Mo2SiGe3 in Cm
functional: LDA
density of states within about 0.4 eV of the Fermi level: 0.218 states/eV per atom

rhombohedral BeCs₄P₂ in R3̄m
functional: LDA
mean electronic relative permittivity: 5.486
long-wavelength refractive index (mean over directions): 2.342

MgSc2Pd4Sn in R-3m, neutral Pd vacancy (next to 3 Mg, 6 Pd, 4 Sc and 1 Sn), 32-atom cell
functional: r2SCAN
density of states within about 0.4 eV of the Fermi level: 0.448 states/eV per atom

tetragonal Hf₅NiRu₄ (101) surface in P4/mmm, film thickness 12.5 Å
functional: HSE06
computed band gap: 0.00 eV

rhombohedral Ir (0001) surface in R3̄m, film thickness 13.3 Å
functional: SG4
density of states within about 0.2 eV of the Fermi level: 1.236 states/eV per atom

tetragonal Cu₂GaTi₃ in P4/mmm, Al substituting for Ga (AlGa), 1 in every 4 substituted
functional: HSE06
density of states within about 0.4 eV of the Fermi level: 0.746 states/eV per atom

tetragonal InMg₄Pd₃ in P4/mmm, Al substituting for Mg (AlMg), 1 in every 16 substituted
functional: HSE06
density of states within about 0.4 eV of the Fermi level: 0.288 states/eV per atom

hexagonal GaLaRh (112̄0) surface in P6₃/mmc, film thickness 6.5 Å
functional: r2SCAN
remark: doubtful: the cell's symmetry or starting geometry may have kept it from a lower structure
mean distance to the nearest neighbour: 2.681 Å
distance between the film's outermost nuclei: 4.441 Å
shortest distance between two atoms: 2.376 Å